Formula, Space group, Method, Remark, V/N [Å^3/atom]
yttrium scandium aluminum nitride (YSc₄AlN₆), C2/m, r²SCAN, -, 12
PtSn₃Zr₂Se₆Te₆, Cm, rVV10, -, 28
W2TlInO2Br8, P-1, rev-vdW-DF2, doubtful: it relaxed to a cell whose proportions differ from the given one's by over 8%, 26
ZrNbGa intermetallic, I4/mmm, r²SCAN, -, 19